First-principles data

compound; symmetry; case; method; remark; result
Al35VN36; P3m1; -; HSE06 hybrid DFT; -; computed band gap 3.50 eV
Ti4Au2SiC2; R3m; -; r2SCAN meta-GGA; -; "density 8.47 g/cm³; energy above competing phases 94 meV/atom; cohesive energy 5.74 eV/atom; states at Fermi level 0.43 per eV per atom"
HgCd2S3; Cc; -; r²SCAN+rVV10; -; "density 5.72 g/cm³; energy above competing phases 18 meV/atom; cohesive energy 2.69 eV/atom"
CaGeN2; I-42d; (110) surface; r2SCAN meta-GGA; -; "semilocal ionisation energy 4.58 eV; semilocal electron affinity 1.17 eV"
CdZnBe2Te4; I-4; -; r2SCAN meta-GGA; -; volume 26.8 Å³ per atom
KPb3SnV3O12; P-3; -; r2SCAN meta-GGA; -; bulk modulus 39 GPa
LaNbNi2Si2; P-6m2; -; r2SCAN meta-GGA; -; net magnetic moment 0.00 μB per atom
Tl2SiO5(101) slab; Pnnm; -; r2SCAN meta-GGA; -; surface energy 0.58 J/m²
hexagonal divanadium nitride(11-21) slab; -; -; r2SCAN meta-GGA; -; work function 4.33 eV
Pb2Sc9N6S2; P-3m1; -; r2SCAN meta-GGA; -; "mean surface energy of the equilibrium shape 0.65 J/m²; share of the equilibrium shape on its main form of face 66 %; flatness of the equilibrium shape 3.68; elongation of the equilibrium shape 1; sphericity of the equilibrium shape 0.68; formation energy of a 5 nm particle -1.727 eV per atom"
Be2(BO3)F; Pbca; -; r2SCAN meta-GGA; -; formation energy -3.01 eV per atom
Li13Zn4N7; R-3m; -; r2SCAN meta-GGA; -; net magnetic moment 0.00 μB per atom
Pt2GaSi3; R3m; -; r2SCAN meta-GGA; -; "shear modulus 36 GPa; Young's modulus 102 GPa"
La23TcO24(O2)12(011) slab; Pm; -; r2SCAN meta-GGA; perhaps lowered by a distortion; surface energy 0.55 J/m²
molybdic anhydride; R-3; -; r²SCAN+U; -; bulk modulus 36 GPa
ZrIr2Zn; C2/m; -; r2SCAN meta-GGA; -; "density 14.41 g/cm³; cohesive energy 6.06 eV/atom; states at Fermi level 0.32 per eV per atom"